Q: What does a mean-field microkinetic model on RPBE//rev-vdW-DF2 (worse than guessing on published processes) give for thermal ALD of Cu on Cu(111) from [CuCl]3, then Si2H6 (doses: 10 Pa for 2 s then 100 Pa for 10 s, with 5 s purges) (remark: this model missed its lab check; growth may be false or begin too cold, as the functionals may put it too far downhill; some by-products' volatility is assumed; self-limited growth; growth that counts as self-limited may still rise with the dose)?
A: The net Cu GPC at 400 °C is 29 atoms/nm².

Q: What does rev-vdW-DF2 give for the band of the O-H stretch of OH bonded to Al and In (one mode per cell) at the reacting site before the step O-H* + O-AlMe2* → (O)2AlMe* + CH4 (earlier: AlMe3 monomer binds at O-H and loses Me as CH4) on a-InGaZnO₄ (6.9 OH/nm²) (simulation cell of 1.2 nm²) (remark: such values missed their lab check in r2SCAN+rVV10; one small patch, and a learned potential made the glass)?
A: The harmonic wavenumber is 3704 cm^-1.

Q: What does HSE06 ΔSCF on r²SCAN geometries give for a pair made of F incorporated on the O sublattice and a Ge vacancy in quartz-type germanium oxide (charge -1, atom: F with 1 Ge at 1.72 Å, part of the defect) (remark: such values missed their lab check, which had only other elements)?
A: The ΔE_B(F 1s) relative to F_O (q = +1) is -3.19 eV.

Q: What does r²SCAN+rVV10 give for the etch step (*O)2SiF2 + F(g) → (*O)SiF3 + *O• (F• breaking the Si-O back bond, from the Si side) on amorphous SiO2 with 4.1 F per nm² (at a site where one Si atom starts bonded to F at 1.56, F at 1.58, O at 1.60, O at 1.61 Å, 1.45 nm² cell) (remark: this method missed its lab check on barriers; one patch of a glass that a learned potential made; one site of one small amorphous model; semilocal DFT tends to lower or remove radicals' barriers; the surface is metastable, as it has a lower form)?
A: The forward activation barrier starting from the adsorbed reactant is 0.08 eV, the E_TS − E_separated reactants is -0.35 eV and the reverse reaction barrier is 0.23 eV.

Task: estimate the r²SCAN+rVV10 result for a freestanding (0001)-oriented film of wurtzite GaN (P63mc, 7 cation layers thick) (p(2×2), +P face capped with 3 OH⁻ and −P face with 3 H⁺, 1 Y on Ga sites per 35 Å², dopants in the top cation layer of the −P face) (remark: not checked against measurements).
Answer: mean doping-induced bond-vector change in cation layer 1 from the positive polar face 0.00 Å, mean doping-induced bond-vector change in cation layer 2 from the positive polar face 0.00 Å, mean doping-induced bond-vector change in cation layer 3 from the positive polar face 0.00 Å, mean doping-induced bond-vector change in cation layer 4 from the positive polar face 0.01 Å, mean doping-induced bond-vector change in cation layer 5 from the positive polar face 0.02 Å and mean doping-induced bond-vector change in cation layer 6 from the positive polar face 0.05 Å

Task: estimate the B3LYP-D4/C-PCM with 12 explicit outer waters result for the aqueous species Rh(NH₃)₃(H₂O)₃³⁺ (singlet state, octahedral geometry).
Answer: average Rh–NH3 bond length 2.040 Å, average Rh–O_w bond distance 2.107 Å, number of hydrogen bonds donated to outer-sphere water molecules 12 and no. of H-bonds accepted from outer H₂O 2

Task: estimate the r²SCAN with HSE06 band edges + a polaron self-interaction correction result for Gd on B's site in BN (F-43m) (in the growth that favours it most, with chemical potentials relative to the elements of -2.75 eV for Gd and -1.6 eV for B) (remark: not converged with the cell's size; the guest's 4f shell is frozen; not checked against measurements).
Answer: E_form at the VBM (q = +1) 11.30 eV

Task: estimate the RPBE//r²SCAN+rVV10 result for the removal of one surface atom as GeH3(g) on Ge(110) with a full top-site H termination (one H per top Ge atom) after adsorbing 8.8 H per nm² (cell area 1.36 nm²) (remark: not checked against measurements; a rebuilt layer, which a real surface needn't reach; an upper bound).
Answer: minimum removal energy over the sites sampled, any ligands coming from the surface 2.00 eV

Q: What does HSE06 give for an N vacancy complexed with H near the interface of coherently strained Al₀.₂₅Ga₀.₇₅N on GaN(0001) (1.6 Å into the Al0.25Ga0.75N from interface 2, the N face, (000-1), of GaN against Al0.25Ga0.75N) (remark: one site in one model)?
A: The total spin magnetisation in charge state 0 is 0.00 Bohr magnetons, the d(H–Ga), shortest bond of the H atom, q = 0 is 1.654 Å and the IAO charge of the H atom, charge state 0 is -0.22 e.

Task: estimate the HSE06 result for a pair made of C incorporated on the O sublattice and Zr incorporated on the Hf sublattice in hafnium dioxide (Pca2₁, orthorhombic) (charge -1, spin 1/2, on the O site with 4 Hf at a mean 2.18 Å, about C1 symmetry, nucleus: C with 3 Hf at 2.13 to 2.22 Å and 1 Zr at 2.19 Å, part of the defect and with the most spin) (remark: this charge is never the stable one; the electron may be partly the host's own).
Answer: A_iso(¹³C) 29.5 MHz, anisotropic ¹³C HFC A_aniso (A∥ = A_iso + 2A_aniso) 58.5 MHz, Voronoi atomic spin population ρ 0.669 electrons, site-projected net spin of s character (PAW sphere) 0.016 electrons and p contribution to the site's PAW-sphere spin magnetisation 0.339 electrons

Task: estimate the rev-vdW-DF2 result for the band of the rock of CH3 bonded to N (the 4th highest in wavenumber of 4 such; 5 modes per cell) at the reacting site after the step SiMe2(NMe2)2 → SiMe2(NMe2)* + NMe2* on bare α-Al2O3(0001) (1.4 nm² cell) (remark: such values missed their lab check in r2SCAN+rVV10; other bonds also changed, which the equation doesn't show; the product may have lower forms).
Answer: intensity-weighted band center in the harmonic approximation 1092 cm^-1

Task: estimate the r²SCAN ΔSCF on r²SCAN+rVV10 geometries result for a Cl atom (in Cl2OV; bonded to V; one of 2 alike) of the adsorbed product of the step N-H* + VOCl3 → N-VOCl2* + HCl on β-Si₃N₄(0001) termination carrying 6.0 NH₂ + 6.0 NH per nm² (adsorption density 0.67 nm⁻²) (remark: not checked against measurements; the product may have lower forms; less sure, as electrons probably drifted into a level that the hole pulls down).
Answer: Cl 2p3/2 binding energy shift relative to Cl bonded to V in gas-phase VOCl₃ -2.97 eV and final-state contribution to the Cl 2p3/2 core-level shift relative to Cl bonded to V in gas-phase VOCl₃ -1.07 eV

Task: estimate the r²SCAN on HSE06 geometries result for As on N's site next to Mn on Ga's site in wurtzite GaN (P63mc) (charge -1, spin 5/2, about C3v symmetry, nucleus: N with 4 Ga at 1.96 to 1.99 Å, 2.68 Å from the atom with the most spin) (remark: in a test radical the isotropic part was over 25% off the all-electron value).
Answer: a_iso(¹⁴N) 6.35 MHz and ¹⁴N anisotropic hyperfine constant b (A∥ = a + 2b) 0.39 MHz

Q: What does LDA give for polar orthorhombic (Pca21) Hf0.25Zr0.75O2 with Sc on 12.5% of the cation sites and compensating vacancies on 3.12% of the O sites (stress-free, one quasi-random Zr21Hf7Sc4O62 cell, uniform polarization reversal through the tetragonal structure) (remark: the same calculation in r2SCAN+rVV10 missed its lab check; probably an upper bound; real films switch at far lower fields)?
A: The intrinsic E_c from the steepest slope of the path (forward) is 8.4 MV/cm and the intrinsic switching field from the maximum slope of the energy path, backward is 7.4 MV/cm.

Q: What does rev-vdW-DF2 on r²SCAN+rVV10 geometries give for one He atom in amorphous phase of WO₃ (min.-energy site, 1 cell, d(center–nearest atom) = 3.6 Å in pristine glass, min. contact d(He···O) = 3.58 Å) (remark: not checked against measurements; a learned potential made the glass; bonds of the glass change; its cells are open ones, with large voids; counted from a lower form of the glass)?
A: The E(host + dissolved gas) − E(host) − E(free gas) is -0.02 eV.

Task: estimate the RPBE//rev-vdW-DF2 result for the reaction Ni(tmeda)(C2H5)Cl* → Ni(tmeda)(C2H4)Cl* + H* on Ni(111) (tmeda: tetramethylethylenediamine) (remark: this method puts whole depositions too far uphill).
Answer: Δ_rE for separately adsorbed species -0.10 eV

Q: What does rev-vdW-DF2 give for MoF5 adsorbed on Mo(110) precovered with 14.3 Zn per nm² (1.12 nm² cell) (remark: this method missed its lab check on clean surfaces; an adsorbed state may be short-lived; it may split as it lands)?
A: The E_ads − E_ads(clean surface), positive if weaker is 2.79 eV.

Task: estimate the r²SCAN-D4/SMD//B3LYP-D4 result for the aqueous cleavage of the Si-O bond of Si(CH3)(OH)2-OSiH3 (a cluster model of a low-k organosilicate) by HF (4 further explicit waters, etchant at 1 mol/L, associative path) (remark: this method missed its lab check).
Answer: free energy of the pre-reaction complex with respect to the isolated reactants at 25 °C 11.4 kJ/mol, first transition-state free energy referenced to the reactants at infinite separation (silicon–fluorine bond formation, 25 °C) 59.4 kJ/mol, Gibbs free energy of the first intermediate (adduct) relative to the separated reactants at 25 °C 48.4 kJ/mol, G(INT2, adduct) − G(separated reactants) at 25 °C 47.5 kJ/mol and ΔG_PC relative to isolated reactants (T = 25 °C) 5.6 kJ/mol

Task: estimate the CCSD(T)//ωB97X-D3(BJ) result for the protonolysis reaction SiI₂(CH₃)₂(g) + HI(g) → SiI₃CH₃(g) + CH₄(g) (remark: the same calculation in ωB97M-V missed its lab check on activation energies; its basis overbinds saddles with such heavy atoms, so the barrier is probably too low).
Answer: ΔH‡(298 K) relative to separated reactants on the singlet surface 192.2 kJ/mol

Task: estimate the RPBE-D3//r²SCAN+rVV10 result for CH4 adsorbed on diamond(111), with one H on each top C atom (coverage 1.14 per nm², intact) (remark: not checked against measurements).
Answer: adsorption energy (negative if bound) -0.12 eV

Task: estimate the transition-state theory with Eckart tunneling on ωB97M-V//ωB97X-D3(BJ) result for the protonolysis reaction SiBr₄(g) + CH₃CH(CH₃)OH(g) → SiBr₃OCH(CH₃)₂(g) + HBr(g) (remark: this method missed its lab check on rates; part of the path wasn't followed, so the barrier may be higher).
Answer: log10 of the ratio of reaction rate to collision rate at 100 °C in the high-pressure limit -12.5, log10 of the ratio of reaction rate to collision rate at 200 °C in the high-pressure limit -11.1, log10 of the ratio of reaction rate to collision rate at 300 °C in the high-pressure limit -10.3 and log10 of the ratio of reaction rate to collision rate at 400 °C in the high-pressure limit -9.7

Task: estimate the HSE06 result for a pair made of Ge incorporated on the Si sublattice and O incorporated on the C sublattice in 4H-carborundum (minimum-energy configuration at every charge state) (remark: not checked against measurements).
Answer: minimum principal component of the elastic dipole tensor for q = 0 (positive = expansive) -5.2 eV, second-largest principal component of the elastic dipole tensor for charge state 0 (positive if the defect expands the lattice) 7.0 eV and highest principal component of the elastic dipole tensor, P_max (charge state 0, positive for expansion of the host) 20.2 eV

Q: What does harmonic transition-state theory on rev-vdW-DF2 give for N₂H₄* dissociation to NH₂NH* + H* on NH/Ir(211) with 9.1 NH species/nm² (A = 1.09 nm²) (remark: this method missed its lab check on clean surfaces' barriers; the layer rearranges into a higher form than its reference, and a lower one may exist; any barrier to entering the layer is left out)?
A: The log10 of the reactive sticking coefficient at 300 °C, neglecting site blocking by the layer is -3.3.

Q: What does r2SCAN give for an O atom (bonded to 1 In, 1 Ga and 1 Zn; 2.93 Å from the defect) at an O vacancy (charge 0; the missing O was bonded to 2 Ga and 1 Zn; nearest metals Ga at 1.5 Å, Ga at 1.6 Å, Zn at 2.4 Å, Ga at 3.3 Å and Zn at 3.5 Å) in amorphous mixed oxide of indium, gallium and zinc in the atomic proportions 1:3:6 (remark: not checked against measurements; a learned potential made the glass; with the core hole its sign may differ)?
A: The initial-state O 1s core-level binding energy shift relative to the O average in the defect-free film is -0.24 eV and the initial-state O 1s core-level shift (CLS) from the same atom's binding energy in the pristine structure is -0.04 eV.